Simulation summary

* TiMoCo₆ (space group P-6m2), -2.4% isotropic strain within the (0001) plane: LDA density of states within about 0.2 eV of the Fermi energy 0.960 states/eV per atom
* Ti₂MnFe (space group P4/mmm), +2.25% isotropic strain within the (001) plane: LDA (VWN) density of states within about 0.2 eV of the Fermi energy 0.786 states/eV per atom, mean Fermi speed 3.251 10⁵ m/s, spin polarisation near the Fermi level -24.71 %, maximum local spin moment 0.501 μB